Relaxed structures from a DFT study of Sc on Si's site at the C core of the 90° Shockley partial in SiC (F-43m)

They can include metastable forms and reference structures, such as a clean host or a free molecule. Learned potentials proposed many of the starting structures, and made any amorphous part.

The defect in the dipole's cell (C288ScSi287, charge -1), relaxed in r2SCAN:
576
Lattice="15.0888 -15.1411 0.0158 16.9147 15.1411 -0.0209 0 0 12.3218" pbc="T T T"
Si 17.458 -12.283 0.011
C 12.052 -10.415 0.011
Si 13.834 -9.779 0.01
C 8.441 -7.878 0.017
C 13.817 -7.884 0.007
Si 15.602 -7.254 0.007
C 15.625 -5.364 0.012
C 20.926 -5.376 0.003
Si 6.6 -4.693 0.011
Si 17.411 -4.734 0.011
C 22.751 -2.898 0.023
C 27.852 -2.917 0.009
C 6.524 -2.802 0.006
C 17.53 -2.843 0.003
Si 2.876 -2.193 0.011
Si 14.032 -2.199 0.001
C 2.616 -0.307 0.033
C 14.294 -0.315 0.002
Si 0.811 0.323 0.004
Si 6.051 0.362 0.016
C 16.279 2.212 -0.003
C 27.268 2.159 0.008
Si 18.081 2.844 -0.007
Si 29.042 2.829 -0.005
Si 12.825 2.896 -0.002
C 18.155 4.736 0
C 23.547 4.69 0.031
C 12.87 4.761 0.004
Si 25.35 5.334 0.005
Si 9.354 5.369 -0.003
Si 14.631 5.377 0.002
Si 19.95 5.358 0.005
C 9.36 7.204 0.022
C 14.641 7.254 0.005
C 19.968 7.257 0.002
Si 11.113 7.848 0.028
Si 16.403 7.888 -0.001
Si 21.756 7.891 0.007
C 16.37 9.775 -0.004
C 21.732 9.792 -0.004
Si 12.85 10.352 0.018
Si 18.131 10.411 -0.007
C 18.033 12.3 -0.014
Si 14.473 12.908 -0.016
Si 22.719 -4.796 0.054
Si 10.915 0.497 0.136
Si 23.543 2.763 0.069
C 11.128 9.711 0.073
Si 24.521 -2.326 0.169
C 25.059 -0.498 0.612
Si 8.814 0.503 1.165
C 26.593 -0.494 1.319
C 9.408 -2.733 1.448
C 13.052 -12.934 1.548
C 14.737 -10.405 1.549
C 20.032 -10.366 1.53
Si 16.506 -9.769 1.547
C 11.126 -7.886 1.547
C 16.488 -7.884 1.545
C 21.779 -7.881 1.536
Si 12.926 -7.254 1.548
Si 18.261 -7.248 1.542
C 12.957 -5.353 1.549
C 18.285 -5.367 1.544
C 7.548 -5.295 1.547
Si 20.066 -4.752 1.541
Si 9.364 -4.66 1.508
Si 14.761 -4.729 1.548
C 20.146 -2.865 1.538
C 14.873 -2.836 1.548
Si 21.924 -2.271 1.549
Si 11.337 -2.154 1.525
Si 16.693 -2.202 1.539
C 22.17 -0.375 1.491
C 16.934 -0.315 1.526
Si 18.761 0.313 1.497
Si 30.174 0.312 1.513
C 3.261 2.23 1.533
C 13.649 2.217 1.539
C 18.96 2.204 1.528
C 8.45 2.315 1.465
Si 15.426 2.849 1.539
Si 20.794 2.811 1.534
Si 4.983 2.907 1.516
Si 10.205 2.936 1.527
C 15.498 4.736 1.541
C 20.845 4.717 1.544
C 26.242 4.668 1.54
C 10.229 4.776 1.545
Si 6.7 5.405 1.506
Si 11.995 5.374 1.546
Si 17.276 5.369 1.54
C 17.294 7.26 1.54
Si 13.756 7.871 1.55
Si 19.073 7.894 1.54
C 19.046 9.79 1.535
Si 15.475 10.395 1.54
Si 20.823 10.434 1.535
C 15.376 12.281 1.525
Si 17.112 12.932 1.524
C 16.889 14.823 1.52
Si 14.814 -12.294 1.551
Si 11.129 -9.804 1.552
Si 23.555 -7.296 1.556
Si 7.543 -7.229 1.559
C 23.547 -5.448 1.593
Si 25.299 -4.845 1.631
C 3.826 -2.811 1.555
Si 26.966 -2.333 1.555
Si 5.611 -2.142 1.568
C 5.337 -0.256 1.613
C 11.757 -0.304 1.587
Si 3.481 0.346 1.564
Si 13.501 0.326 1.557
Si 26.267 2.727 1.554
Si 22.652 5.333 1.569
C 12.001 7.235 1.561
C 22.666 7.257 1.55
C 13.737 9.747 1.557
C 25.265 -2.997 1.716
C 24.383 2.111 1.659
Si 23.919 0.232 1.872
C 9.093 -0.28 2.892
Si 8.601 -2.104 3.021
C 29.28 -0.336 3.012
Si 21.339 0.272 3.017
Si 27.401 0.262 2.965
Si 7.58 2.948 3.014
C 7.583 4.8 3.041
C 15.715 -12.925 3.089
Si 17.465 -12.284 3.092
C 12.049 -10.422 3.089
C 17.395 -10.401 3.086
Si 13.833 -9.782 3.087
Si 19.151 -9.757 3.08
C 8.439 -7.882 3.096
C 13.82 -7.887 3.086
C 19.131 -7.886 3.081
Si 15.606 -7.255 3.084
Si 20.898 -7.27 3.079
Si 10.233 -7.231 3.084
C 15.638 -5.365 3.083
C 20.899 -5.413 3.083
C 10.251 -5.302 3.07
Si 22.671 -4.846 3.093
Si 12.073 -4.705 3.086
Si 17.428 -4.734 3.081
Si 6.652 -4.635 3.094
C 22.672 -3.016 3.087
C 27.853 -2.906 3.103
C 12.16 -2.807 3.095
C 17.53 -2.845 3.078
C 6.646 -2.668 3.092
Si 2.869 -2.195 3.089
Si 14.02 -2.191 3.089
Si 19.324 -2.222 3.075
C 2.625 -0.305 3.087
C 14.294 -0.308 3.11
C 19.544 -0.331 3.055
Si 0.824 0.325 3.071
Si 10.867 0.339 3.091
Si 16.103 0.325 3.084
C 11.02 2.224 3.059
C 16.285 2.214 3.077
C 21.656 2.163 3.096
C 27.242 2.163 3.066
C 5.823 2.352 3.068
Si 12.793 2.849 3.075
Si 18.086 2.844 3.072
Si 29.031 2.819 3.061
C 12.854 4.727 3.083
C 18.159 4.738 3.078
C 23.544 4.685 3.13
Si 25.35 5.329 3.087
Si 9.35 5.392 3.073
Si 14.623 5.36 3.082
Si 19.955 5.364 3.082
C 9.348 7.242 3.083
C 14.639 7.241 3.085
C 19.977 7.269 3.08
Si 11.115 7.842 3.102
Si 16.402 7.883 3.081
Si 21.771 7.909 3.085
C 11.105 9.694 3.131
C 16.375 9.77 3.077
C 21.763 9.832 3.076
Si 12.837 10.354 3.095
Si 18.132 10.409 3.074
C 18.03 12.298 3.065
Si 14.467 12.915 3.057
Si 6.014 0.503 3.215
Si 23.531 2.758 3.187
Si 24.355 -2.352 3.268
C 23.843 -0.512 3.733
Si 8.106 0.509 4.249
C 22.301 -0.495 4.403
C 26.734 -0.382 4.549
C 8.44 2.317 4.548
C 13.038 -12.938 4.623
Si 14.808 -12.3 4.628
C 14.733 -10.41 4.628
C 20.03 -10.362 4.63
Si 11.147 -9.782 4.629
Si 16.503 -9.773 4.627
C 11.136 -7.873 4.622
C 16.485 -7.887 4.625
C 21.78 -7.879 4.62
Si 18.258 -7.252 4.622
Si 23.555 -7.285 4.632
Si 7.542 -7.23 4.637
Si 12.931 -7.249 4.624
C 12.962 -5.353 4.619
C 18.279 -5.374 4.62
C 23.547 -5.43 4.614
C 7.547 -5.299 4.633
Si 20.058 -4.765 4.623
Si 9.362 -4.663 4.623
Si 14.764 -4.73 4.619
C 20.131 -2.889 4.617
C 3.809 -2.83 4.624
C 14.878 -2.841 4.621
C 9.401 -2.735 4.619
Si 21.905 -2.325 4.61
Si 26.96 -2.277 4.633
Si 16.693 -2.203 4.618
Si 5.575 -2.143 4.628
C 16.936 -0.316 4.618
Si 3.419 0.337 4.647
Si 13.437 0.338 4.647
Si 18.74 0.317 4.601
Si 30.153 0.309 4.571
C 3.254 2.23 4.622
C 13.638 2.218 4.622
C 18.947 2.21 4.615
Si 15.424 2.846 4.618
Si 20.773 2.827 4.619
Si 26.336 2.805 4.638
Si 4.979 2.912 4.62
Si 10.199 2.89 4.595
C 10.225 4.748 4.602
C 15.496 4.734 4.622
C 20.838 4.728 4.626
C 26.277 4.712 4.622
Si 22.646 5.344 4.649
Si 6.702 5.403 4.593
Si 11.989 5.364 4.624
Si 17.276 5.366 4.62
C 11.999 7.227 4.634
C 17.293 7.256 4.621
C 22.663 7.263 4.631
Si 13.755 7.864 4.625
Si 19.071 7.889 4.621
C 13.738 9.739 4.621
C 19.042 9.783 4.615
Si 15.474 10.396 4.613
Si 20.817 10.424 4.615
C 15.375 12.286 4.602
Si 17.113 12.933 4.602
C 16.891 14.825 4.584
Si 25.307 -4.834 4.681
C 25.28 -2.978 4.74
Si 11.294 -2.156 4.651
C 5.163 -0.282 4.682
C 11.576 -0.274 4.695
C 24.555 2.143 4.743
Si 24.986 0.255 4.959
C 7.825 -0.285 5.96
Si 21.51 0.273 6.043
Si 19.331 -2.22 6.149
Si 8.319 -2.137 6.093
C 19.63 -0.333 6.098
C 29.362 -0.339 6.127
Si 27.565 0.261 6.083
C 21.687 2.172 6.132
C 5.874 2.255 6.144
Si 7.588 2.934 6.101
C 7.58 4.786 6.126
Si 9.353 5.369 6.137
C 9.359 7.204 6.134
C 18.033 12.3 6.146
Si 14.473 12.907 6.143
C 15.708 -12.926 6.171
Si 17.458 -12.283 6.173
C 12.051 -10.415 6.171
C 17.393 -10.397 6.168
Si 13.833 -9.779 6.17
Si 19.148 -9.739 6.163
C 8.441 -7.879 6.178
C 13.816 -7.885 6.166
C 19.134 -7.868 6.163
Si 15.601 -7.255 6.164
Si 10.238 -7.24 6.164
Si 20.908 -7.247 6.163
C 15.624 -5.365 6.157
C 20.924 -5.377 6.164
C 10.268 -5.328 6.15
Si 22.715 -4.794 6.154
Si 6.6 -4.693 6.172
Si 12.086 -4.717 6.161
Si 17.41 -4.734 6.153
C 22.749 -2.895 6.176
C 27.853 -2.918 6.167
C 6.524 -2.802 6.167
C 12.192 -2.826 6.161
C 17.527 -2.843 6.155
Si 2.875 -2.194 6.172
Si 14.032 -2.199 6.162
C 2.616 -0.307 6.193
C 14.294 -0.316 6.164
Si 0.811 0.322 6.165
Si 16.094 0.322 6.152
Si 6.051 0.362 6.177
C 16.279 2.211 6.159
C 27.266 2.158 6.167
C 11.073 2.34 6.154
Si 18.081 2.844 6.155
Si 23.542 2.76 6.226
Si 29.041 2.828 6.155
Si 12.826 2.896 6.161
C 18.155 4.735 6.162
C 23.548 4.688 6.189
C 12.87 4.761 6.167
Si 25.35 5.333 6.166
Si 14.631 5.377 6.164
Si 19.95 5.358 6.166
C 14.641 7.254 6.168
C 19.968 7.257 6.164
Si 11.113 7.846 6.172
Si 16.403 7.888 6.162
Si 21.756 7.891 6.168
C 11.127 9.709 6.185
C 16.37 9.775 6.158
C 21.732 9.792 6.158
Si 12.849 10.352 6.156
Si 18.131 10.411 6.155
Si 24.518 -2.329 6.334
Si 10.915 0.497 6.299
C 25.056 -0.499 6.772
Si 8.814 0.504 7.326
C 23.652 -5.511 7.524
C 26.592 -0.495 7.479
C 9.409 -2.732 7.609
C 22.165 -0.354 7.636
C 8.449 2.317 7.626
C 13.05 -12.936 7.708
Si 14.811 -12.297 7.711
C 14.733 -10.409 7.709
C 20.03 -10.369 7.69
Si 11.128 -9.804 7.713
Si 16.501 -9.774 7.708
C 11.126 -7.886 7.707
C 16.479 -7.889 7.704
C 21.776 -7.878 7.698
Si 12.926 -7.255 7.708
Si 18.25 -7.25 7.703
Si 23.566 -7.304 7.674
Si 7.544 -7.229 7.72
C 12.959 -5.354 7.707
C 18.247 -5.369 7.68
C 7.549 -5.295 7.708
Si 20.029 -4.759 7.702
Si 9.366 -4.66 7.669
Si 14.765 -4.732 7.705
C 20.135 -2.866 7.69
C 3.826 -2.811 7.716
C 14.875 -2.839 7.707
Si 21.916 -2.256 7.706
Si 26.964 -2.335 7.715
Si 11.338 -2.153 7.687
Si 16.696 -2.207 7.698
Si 5.61 -2.142 7.729
C 11.757 -0.303 7.75
C 16.937 -0.318 7.686
Si 3.481 0.344 7.725
Si 13.502 0.327 7.72
Si 18.765 0.31 7.659
Si 30.172 0.311 7.673
C 3.26 2.228 7.694
C 13.649 2.218 7.702
C 18.962 2.202 7.689
Si 26.265 2.727 7.714
Si 15.427 2.849 7.702
Si 20.796 2.809 7.694
Si 4.983 2.905 7.676
Si 10.202 2.944 7.686
C 15.497 4.736 7.704
C 20.846 4.715 7.704
C 26.242 4.669 7.7
C 10.222 4.79 7.699
Si 22.654 5.332 7.729
Si 6.698 5.408 7.668
Si 11.99 5.381 7.706
Si 17.276 5.369 7.702
C 11.992 7.241 7.717
C 17.293 7.26 7.703
C 22.667 7.256 7.711
Si 13.748 7.873 7.708
Si 19.072 7.893 7.702
C 13.722 9.749 7.71
C 19.044 9.789 7.698
Si 15.466 10.395 7.699
Si 20.822 10.433 7.697
C 15.374 12.281 7.686
Si 17.11 12.93 7.685
C 16.888 14.821 7.679
Si 25.313 -4.851 7.753
C 5.337 -0.257 7.774
C 24.384 2.115 7.817
C 25.268 -3.001 7.873
Si 23.914 0.237 8.033
C 9.092 -0.278 9.053
Si 27.4 0.263 9.126
C 12.047 -10.423 9.25
C 17.384 -10.414 9.247
Si 13.831 -9.784 9.248
Si 19.137 -9.773 9.241
C 13.817 -7.889 9.247
C 19.102 -7.919 9.242
Si 15.601 -7.258 9.245
Si 20.856 -7.277 9.238
Si 10.234 -7.23 9.245
C 20.683 -5.471 9.24
C 15.632 -5.369 9.244
C 10.253 -5.302 9.231
Si 12.078 -4.705 9.247
Si 17.421 -4.74 9.242
C 22.655 -2.873 9.23
C 17.531 -2.85 9.239
Si 2.867 -2.196 9.25
Si 19.328 -2.227 9.234
Si 8.601 -2.103 9.182
C 2.624 -0.306 9.248
C 19.549 -0.333 9.217
C 29.28 -0.336 9.173
Si 0.821 0.321 9.232
Si 16.107 0.322 9.246
Si 21.346 0.273 9.181
C 11.017 2.232 9.22
C 16.287 2.211 9.238
C 27.241 2.164 9.227
C 5.822 2.351 9.229
Si 18.089 2.841 9.234
Si 29.029 2.818 9.222
Si 12.791 2.854 9.236
Si 7.579 2.95 9.175
C 12.848 4.733 9.244
C 18.16 4.737 9.239
C 7.58 4.802 9.202
Si 25.351 5.33 9.248
Si 9.343 5.405 9.234
Si 14.619 5.363 9.243
Si 19.957 5.361 9.243
C 14.632 7.244 9.246
C 9.338 7.257 9.243
C 19.978 7.267 9.241
Si 16.397 7.883 9.242
Si 21.771 7.908 9.246
C 16.365 9.771 9.238
C 21.763 9.832 9.237
Si 18.126 10.408 9.235
C 18.028 12.297 9.226
Si 14.465 12.915 9.218
C 15.71 -12.931 9.25
Si 17.459 -12.291 9.253
C 8.44 -7.881 9.257
Sc 22.684 -4.92 9.262
Si 6.652 -4.635 9.254
C 27.851 -2.903 9.264
C 12.163 -2.807 9.256
C 6.646 -2.668 9.253
Si 14.024 -2.193 9.25
C 14.297 -0.31 9.271
Si 10.866 0.344 9.251
C 21.659 2.166 9.258
Si 23.533 2.76 9.349
C 23.546 4.687 9.291
Si 11.105 7.851 9.264
C 11.093 9.701 9.291
Si 12.826 10.357 9.256
Si 24.349 -2.335 9.425
Si 6.014 0.502 9.376
C 23.851 -0.479 9.904
Si 8.106 0.511 10.41
C 22.308 -0.467 10.588
C 26.737 -0.378 10.713
Si 30.152 0.308 10.732
C 8.439 2.319 10.709
C 16.89 14.824 10.746
C 13.036 -12.939 10.784
Si 14.806 -12.302 10.789
C 14.73 -10.412 10.79
C 20.029 -10.365 10.791
Si 11.148 -9.78 10.791
Si 16.499 -9.776 10.788
C 11.137 -7.872 10.784
C 16.477 -7.891 10.788
C 21.779 -7.873 10.779
Si 18.248 -7.255 10.783
Si 23.57 -7.295 10.836
Si 7.543 -7.23 10.798
Si 12.932 -7.249 10.786
C 12.965 -5.354 10.783
C 18.243 -5.376 10.805
C 7.548 -5.299 10.794
Si 20.023 -4.773 10.781
Si 9.363 -4.663 10.784
Si 14.769 -4.732 10.785
C 20.126 -2.89 10.783
C 3.808 -2.83 10.784
C 14.882 -2.843 10.784
C 9.402 -2.735 10.779
Si 21.902 -2.31 10.767
Si 26.957 -2.274 10.795
Si 11.295 -2.155 10.811
Si 16.699 -2.207 10.78
Si 5.575 -2.143 10.789
C 5.163 -0.282 10.843
C 16.94 -0.319 10.781
Si 3.418 0.336 10.807
Si 13.438 0.338 10.807
Si 18.746 0.314 10.763
C 3.253 2.228 10.783
C 13.638 2.219 10.78
C 18.95 2.207 10.777
Si 15.424 2.846 10.777
Si 20.776 2.824 10.783
Si 26.339 2.811 10.801
Si 4.979 2.911 10.781
Si 10.196 2.899 10.757
C 15.495 4.734 10.781
C 20.839 4.726 10.788
C 26.279 4.716 10.784
C 10.218 4.762 10.769
Si 22.647 5.344 10.811
Si 6.7 5.408 10.752
Si 11.984 5.37 10.787
Si 17.275 5.366 10.78
C 11.99 7.234 10.8
C 17.292 7.256 10.781
C 22.664 7.263 10.792
Si 13.748 7.867 10.788
Si 19.07 7.888 10.781
C 13.724 9.741 10.789
C 19.04 9.782 10.774
Si 15.466 10.396 10.776
Si 20.816 10.424 10.775
C 15.373 12.286 10.764
Si 17.111 12.932 10.764
Si 25.325 -4.837 10.882
C 25.278 -2.974 10.902
C 11.576 -0.273 10.854
C 24.561 2.157 10.91
C 23.66 -5.5 11.009
Si 24.993 0.271 11.124
C 7.825 -0.285 12.121
Si 21.517 0.271 12.211
Si 27.569 0.262 12.245
C 15.708 -12.926 12.332
C 17.393 -10.397 12.329
Si 19.148 -9.739 12.322
C 19.135 -7.868 12.323
Si 10.239 -7.24 12.325
Si 20.909 -7.247 12.319
C 10.268 -5.328 12.312
Si 12.086 -4.716 12.323
C 12.192 -2.826 12.321
Si 19.334 -2.22 12.312
Si 8.319 -2.137 12.253
C 19.633 -0.332 12.265
C 29.364 -0.339 12.289
Si 16.094 0.322 12.311
C 21.688 2.171 12.304
C 5.874 2.255 12.305
C 11.073 2.34 12.313
Si 7.588 2.934 12.262
C 7.58 4.787 12.288
